Computed values

PBEsol gives Ga$_{2}$AgAu$_{4}$La (11$\bar{2}$0) (space group R$\bar{3}$m, No. 166) (8.9 Å thick film) a work function φ of 4.32 eV.